transition-state theory on RPBE with PBEsol's prefactor predicts that a single Cu adatom at a close-packed Cu(100) step with Co occupying half of the edge sites in alternation (remark: the same calculation in r2SCAN+rVV10 missed its lab check on barriers; the added element's arrangement is assumed; the prefactor is assumed, and may be tenfold off) has an exchange rate per path for step descent at 25 °C of 22000 s⁻¹, an exchange rate per path for step descent at 100 °C of 1e+06 s⁻¹, an exchange rate per path for step descent at 250 °C of 7.7e+07 s⁻¹ and an exchange rate per path for step descent at 400 °C of 8.5e+08 s⁻¹.